Calculated properties

Compound & Case & Functional & Remark & Result \\
\hline
elementary step CNH$_{2}$* → NH$_{2}$* + C* on NiAl(110) with mixed Al/Ni termination & - & optB88-vdW//rev-vdW-DF2 & not checked against measurements & reaction energy at infinite separation of the adsorbed species -0.43 eV \\
polar orthorhombic (Pca21) HfO2 with Yb on 6.25% of the cation sites and compensating vacancies on 1.56% of the O sites & stress-free, one quasi-random Hf30Yb2O63 cell, uniform polarization reversal through the tetragonal structure & r²SCAN+rVV10 & this method missed its lab check; the tetragonal structure is distorted; real films switch at far lower fields & intrinsic E$_{c}$ from the steepest slope of the path (forward) 17.0 MV/cm; homogeneous-switching coercive field from the path's steepest slope, backward 13.4 MV/cm \\
reaction AlH(N(CH3)2)2* → Al(N(CH3)2)2* + H* on Al-terminated θ-CuAl2(001) & - & rev-vdW-DF2 & this method puts whole depositions too far uphill & reaction energy at infinite separation of the adsorbed species 0.41 eV \\
3-atom silver cluster supported on the bare (10$\bar{1}$0) surface of wurtzite ZnO & no reaction with the surface & GGA-PBEsol & the same calculation in r2SCAN+rVV10 missed its lab check & energy of the heaped or upright form less the flat-lying form 0.26 eV \\